{"formula": "LaRhSi", "sg": "P213, cubic", "xc": "r2SCAN+rVV10", "rigidity modulus [GPa]": 20, "E [GPa]": 57}
{"formula": "Li6TlSn3", "sg": "P21/m, monoclinic", "xc": "r²SCAN", "spin polarization of the current (negative for minority spin) [%]": 0.00, "minimum plasma energy ħω_p over all directions [eV]": 2.91, "ħω_p (largest principal component) [eV]": 3.69, "resistivity × mean free path (ρλ) [10⁻¹⁶ Ω m²]": 28.5, "resistivity–mean free path product along the most favorable axis [10⁻¹⁶ Ω m²]": 23.7, "highest ρλ among the transport axes [10⁻¹⁶ Ω m²]": 36.6}
{"formula": "Ti6ON", "sg": "P-31c", "xc": "r²SCAN", "magnetization M [μB/atom]": 0.00}
{"formula": "TlMn2Cl6", "sg": "P-31m, trigonal", "xc": "r2SCAN+U+rVV10", "calculated direct band gap [eV]": 1.09, "calculated Eg (with SOC) [eV]": 0.89}
{"formula": "Cd3BeTe4", "sg": "I-42m, tetragonal", "case": "(001) face", "xc": "r2SCAN+rVV10", "E_surf [J/m^2]": 0.50}
{"formula": "Nb2Se3", "sg": "P21/m, monoclinic", "xc": "r²SCAN", "ΔHf [eV/atom]": -1.00}
{"formula": "Mg8V5O16", "sg": "C2/m, monoclinic", "case": "gap: HSE06, wavelength: 365, period: 100, width: 30, height: 150", "xc": "Meep, on r2SCAN+U with the gap of HSE06", "extinction ratio of the wire grid at 365 nm [dB]": 0.9, "wire-grid polarizer transmittance at 365 nm [%]": 93}
{"formula": "In3AsSe6", "sg": "P-1, triclinic", "xc": "AMSET without the carriers' screening of phonons (r2SCAN's bands fitted to HSE06's, with spin-orbit coupling)", "relative contribution of polar optical phonons to electron scattering in the pure crystal at 600 K [%]": 98, "n-type power factor anisotropy at 600 K (AMSET, best-axis peak over worst-axis value at the same doping)": 2.5, "n-type PF_max at 600 K (AMSET, best axis) [μW/(cm K²)]": 10.2, "electron conductivity σn at 600 K (10¹⁹ electrons/cm³, AMSET) [S/cm]": 48, "AMSET-calculated mobility at 600 K for an electron concentration of 10¹⁹ cm⁻³ [cm2/V·s]": 30}
{"formula": "KNOF2", "sg": "Pnma", "xc": "DD-r2SCANH", "calculated Eg [eV]": 7.97}
{"formula": "Cd2O(OH)2", "sg": "P-3m1, trigonal", "xc": "r2SCAN+D4", "cell volume per atom [Å³/atom]": 10.9}
{"formula": "Ti3Si", "sg": "P63/mmc", "xc": "r²SCAN", "magnetization M [μB/atom]": 0.00}
{"formula": "BaCaMgP2", "sg": "Cmc21", "xc": "DD-r2SCANH with spin-orbit coupling", "calculated Eg [eV]": 1.67}
{"formula": "Tl3CuBr6", "sg": "P21/c, monoclinic", "xc": "r2SCAN+rVV10", "cell volume per atom [Å³/atom]": 29.5}
{"formula": "Ti4CuN2", "sg": "Cmcm, orthorhombic", "case": "(130) face", "xc": "r²SCAN", "E_surf [J/m^2]": 1.94}
{"formula": "CaCu10Zn2", "sg": "Fmmm, orthorhombic", "case": "(001) face", "xc": "r²SCAN", "work function [eV]": 4.12}
{"formula": "Li4MgAu", "sg": "P3m1", "case": "(0001) surface", "xc": "r²SCAN", "E_surf [J/m^2]": 0.50}